Simulation summary

According to r2SCAN meta-GGA, CaPtAu2Ga4 (R-3m) has a reflectivity at 450 nm of 68 %, a reflectivity at 550 nm of 72 %, a reflectivity at 633 nm of 71 % and a reflectivity at 650 nm of 71 %. At the r2SCAN meta-GGA level, NbPtGa (P-6m2) shows a reflectivity at 450 nm of 58 %, a reflectivity at 550 nm of 55 %, a reflectivity at 633 nm of 53 % and a reflectivity at 650 nm of 53 %. At the r2SCAN meta-GGA level, Sc3NiPd2Al3 (P-62m) shows a reflectivity at 450 nm of 55 %, a reflectivity at 550 nm of 52 %, a reflectivity at 633 nm of 54 % and a reflectivity at 650 nm of 54 %. At the r2SCAN meta-GGA level, LaAg6In6 (Immm) shows a reflectivity at 450 nm of 65 %, a reflectivity at 550 nm of 66 %, a reflectivity at 633 nm of 71 % and a reflectivity at 650 nm of 71 %. At the r2SCAN meta-GGA level, Au4InSnBi2 (Imma) shows a reflectivity at 450 nm of 84 %, a reflectivity at 550 nm of 82 %, a reflectivity at 633 nm of 81 % and a reflectivity at 650 nm of 81 %. According to r2SCAN meta-GGA, InZrTe (P4/nmm) has a reflectivity at 450 nm of 43 %, a reflectivity at 550 nm of 39 %, a reflectivity at 633 nm of 37 % and a reflectivity at 650 nm of 37 %. At the r2SCAN meta-GGA level, Ca2Pd3Sb4 (I4/mmm) shows a reflectivity at 450 nm of 34 %, a reflectivity at 550 nm of 51 %, a reflectivity at 633 nm of 62 % and a reflectivity at 650 nm of 63 %. At the r2SCAN meta-GGA level, MgAgAuGa (F-43m) shows a reflectivity at 450 nm of 70 %, a reflectivity at 550 nm of 65 %, a reflectivity at 633 nm of 61 % and a reflectivity at 650 nm of 60 %. At the r2SCAN meta-GGA level, Ti6NSe2 (C2/m) shows a reflectivity at 450 nm of 51 %, a reflectivity at 550 nm of 54 %, a reflectivity at 633 nm of 56 % and a reflectivity at 650 nm of 57 %. At the r2SCAN meta-GGA level, Sr3Al3Ge2 (Cmcm) shows a reflectivity at 450 nm of 47 %, a reflectivity at 550 nm of 44 %, a reflectivity at 633 nm of 45 % and a reflectivity at 650 nm of 45 %. According to r2SCAN meta-GGA, Y2CoInC (P4/mmm) has a reflectivity at 450 nm of 49 %, a reflectivity at 550 nm of 50 %, a reflectivity at 633 nm of 50 % and a reflectivity at 650 nm of 50 %. According to r2SCAN meta-GGA, BaCa2Au2 (Cmc21) has a reflectivity at 450 nm of 56 %, a reflectivity at 550 nm of 70 %, a reflectivity at 633 nm of 70 % and a reflectivity at 650 nm of 71 %. At the r2SCAN meta-GGA level, DyNi4Cd (F-43m) shows a reflectivity at 450 nm of 45 %, a reflectivity at 550 nm of 61 %, a reflectivity at 633 nm of 67 % and a reflectivity at 650 nm of 67 %. According to r2SCAN meta-GGA, MgGa5O8 (F-43m) has a reflectivity at 450 nm of 4 %, a reflectivity at 550 nm of 3 %, a reflectivity at 633 nm of 19 % and a reflectivity at 650 nm of 22 %. According to r2SCAN meta-GGA, YCu2Sn2 (P4/nmm) has a reflectivity at 450 nm of 55 %, a reflectivity at 550 nm of 58 %, a reflectivity at 633 nm of 55 % and a reflectivity at 650 nm of 55 %. At the r2SCAN meta-GGA level, CaMg3Ga (P2_1/m) shows a reflectivity at 450 nm of 70 %, a reflectivity at 550 nm of 68 %, a reflectivity at 633 nm of 66 % and a reflectivity at 650 nm of 64 %.